Simulation summary

Cu5Ga2Al3O10 [R-3m] | HSE06 | calculated band gap 2.92 eV
Sr₂Ca₂Dy₂NiAl₂O₁₁ [C2/m, monoclinic] | HSE06 (remark: 4f levels left out) | calculated band gap 3.24 eV
Ni₂BeZn [P4/mmm, tetragonal] | r2SCAN | calculated band gap 0.00 eV
Li₆Cd₅SnSb₄ [P1, triclinic] | r2SCAN+rVV10 | formation energy -0.42 eV per atom
TiOSe [P213], gap: G0W0, wavelength: 365, period: 100, width: 30, height: 150 | Meep, on r2SCAN+U with the gap of G0W0@r2SCAN | wire-grid extinction ratio at 365 nm 42.3 dB | wire-grid transmittance at 365 nm 58 %
NaAuGa₂Te₄(110) slab [I4̄, tetragonal] | r2SCAN+rVV10 | surface energy 0.28 J/m²
CsZn₂SnP₃ [Ama2, orthorhombic], temperature: 300 | Boltzmann equation in PET-MAD, on a structure that the potential relaxed and DFT didn't | share of the lattice thermal conductivity that is tunnelling between modes at 300 K by the Boltzmann equation in a learned potential 2.40 % | share of the heat-carrying phonons' scattering that is by four-phonon collisions at 300 K by the Boltzmann equation in a learned potential 22.3 % | free path beyond which half of the heat is carried at 300 K by the Boltzmann equation in a learned potential 117.9 nm | lattice thermal conductivity along a at 300 K by the Boltzmann equation in a learned potential 5.93 W/(m K) | lattice thermal conductivity along b at 300 K by the Boltzmann equation in a learned potential 5.82 W/(m K) | lattice thermal conductivity along c at 300 K by the Boltzmann equation in a learned potential 5.59 W/(m K)
In2Ti9N8 [P-3m1] | r2SCAN | net magnetic moment 0.00 μB per atom
NaInS₂(101̄4) slab [R3̄m, rhombohedral] | r2SCAN | ionization potential 5.62 eV
Ta₂OsC₃ [P6̄2m, hexagonal] | r2SCAN | formation energy -0.08 eV per atom
SrLaGaSnO₆ [Pc, monoclinic] | HSE06 | calculated least direct gap 4.53 eV | density 6.78 g/cm³ | energy above competing phases 42 meV/atom
SbTe₂ [C2/m, monoclinic], temperature: 900, bands: hse06, carriers: electrons, doping: 19 | strained cells' levels (r2SCAN, without spin-orbit coupling) | electrons' deformation potential 1.9 eV
FeAuO₂ [R3̄m, rhombohedral], temperature: 300 | Boltzmann equation in the hybrid HSE06 | mean width of the phonons, as a share of their frequency, at 300 K by the Boltzmann equation in HSE06 1.94 % | share of the lattice thermal conductivity that is tunnelling between modes at 300 K by the Boltzmann equation in HSE06 0.80 %
Y4O5S [P-3m1], wavelength: 266, thickness: 1000, diameter: 30, bias: 2, gap: HSE06, bands: semilocal | a photodiode's simulation (drift-diffusion, with HSE06's gap and AMSET on r2SCAN's bands) | photodiode bandwidth 5.87 GHz | quantum efficiency at 266 nm 46 % | bandwidth-efficiency product 2.69 GHz | saturation current density 2513.3 A/cm²
Rb2NiAs2 [Cmcm] | r2SCAN+rVV10 (remark: without LO-TO splitting) | highest zone-center phonon frequency 329 cm⁻¹
AuCd-type MoIr | r2SCAN | shear modulus 182 GPa | Young's modulus 462 GPa